Computed values

According to DFT-r2SCAN, W at a Ni site of the [001] Σ5 (310) symmetric tilt grain boundary in C1 (CaF2-type) NiSi2 (Ni substitutional site, 1.9 Å off the boundary plane, 1 solute/0.92 nm²) (remark: not checked against measurements) has a ΔE_seg from a substitutional site in bulk NiSi2 (negative = attractive) of 0.21 eV.